Compound & Space group & Case & Theory & Remark & Result \\
\hline
β-Ga2O3 & C2/m & F on O's site next to Fe on Ga's site, in its lowest form at each charge & DD-r²SCAN & the supercell may bias an open shell's anisotropy; not checked against measurements & formation energy shift per percent of tensile biaxial (001) strain, q = +1, at E$_F$ = E$_V$ -41 meV/%; linear coefficient of E$_f$(ε) for uniaxial stress in the [100] direction, ε > 0 in tension, charge state +1, ε$_F$ at the VBM 5 meV/% \\
SiC & P63mc & recoiling Si atom, 4H polytype, on one of the polytype's inequivalent sites, bonded to 4 C, 192-atom cell at 0 K, kicked about 3° off [000-1], 68° from pointing at a bonded neighbour, on a line that passes 0.2 Å from the C atom 3.1 Å ahead & r²SCAN molecular dynamics & not checked against measurements & stored defect energy after relaxation (42.8 eV PKA) 6.54 eV; stored defect energy after relaxation (88.7 eV PKA) 23.08 eV \\
(101) surface of α-cristobalite SiO$_2$ with a single-silanol density of 4.9 nm⁻² & - & etch step (*CH2)Si(CH3)3 + HF(g) + H2O(g) → *CH3 + H2O(g) + SiF(CH3)3(g) (HF breaking the last Si-C back bond, with H2O as the proton's relay), simulation cell of 1.63 nm² & HSE06-D3(BJ)//r²SCAN+rVV10 & - & calculated electronic gap of the starting thin slab model, counting surface states 6.50 eV; energy of the highest occupied state of the initial slab, referenced to vacuum -7.78 eV; E$_{LUMO}$ − E$_{vac}$ of the slab before reaction -1.28 eV; calculated electronic band gap of the thin slab model at the end of the step, including surface states, with any evolved gas removed 7.56 eV; highest occupied orbital energy ε$_{HOMO}$ of the slab relative to E$_{vac}$ (post-step, any volatile product removed) -8.83 eV; slab LUMO energy vs. vacuum after reaction, with any gas-phase product removed -1.27 eV \\
amorphous Ga-Zn-O with Ga:Zn = 5:1 & - & O atom (bonded to 2 Ga and 1 Zn; 3.49 Å from the defect) at interstitial H (charge -1; as a hydroxyl; nearest metals Zn at 2.5 Å, Ga at 2.5 Å, Ga at 2.6 Å, Ga at 2.6 Å and Ga at 2.8 Å) & DFT (r2SCAN) & not checked against measurements; a learned potential made the glass; metals trap two of the electrons; without the cell's charged background, about 0.2 eV higher per unit of positive charge; with the core hole its sign may differ & initial-state O 1s core-level binding energy shift relative to the O average in the defect-free film -0.32 eV; O 1s binding energy shift without final-state effects, relative to the same atom in the absence of the defect -0.05 eV \\
monoclinic zirconium oxide & P2$_1$/c & Cl$_{O}$–Y$_{Zr}$, charge -1, spin 1/2, on the O site with 3 Zr at a mean 2.09 Å, about C1 symmetry, nucleus: Zr with 7 O at 2.00 to 2.34 Å, 3.29 Å from the atom with the most spin & hybrid DFT (HSE06) & not checked against measurements & ⁹¹Zr nuclear quadrupole coupling constant (NQCC) 24.3 MHz; asymmetry of the EFG tensor 0.49 \\
5L GaS (AbbA/CaaC/AbbA/CaaC/AbbA) & - & stacking written from the bottom layer up, anion sites capitalized & rev-vdW-DF2 & not checked against measurements; this method probably binds layers somewhat too strongly & interlayer adhesion energy per interface 15.91 meV/Å² \\
amorphous indium gallium zinc oxide with an atomic ratio of In:Ga:Zn = 5:1:6 & - & In atom (bonded to 6 O; 2.81 Å from the defect) at interstitial H (charge +1; as a hydroxyl; nearest metals In at 2.6 Å, Zn at 2.7 Å, In at 2.8 Å, In at 2.8 Å and Ga at 2.9 Å) & DFT (r2SCAN) & not checked against measurements; a learned potential made the glass; without the cell's charged background, about 0.2 eV higher per unit of positive charge; with the core hole its sign may differ & initial-state In 1s core-level binding energy shift relative to the In average in the defect-free film -0.16 eV; In 1s binding energy shift without final-state effects, relative to the same atom in the absence of the defect -0.08 eV \\
α-beryllia & - & Ce$_{Be}$ defect & DFT (r2SCAN) & the spin is unsure & Ce local moment for q = +1 (PAW sphere) 0.95 μ_B; Ce local moment for q = 0 (PAW sphere) 1.51 μ_B; Ce local moment for q = -1 (PAW sphere) 1.77 μ_B; Ce local moment for q = -2 (PAW sphere) 1.42 μ_B; Ce local moment for q = -3 (PAW sphere) 0.93 μ_B \\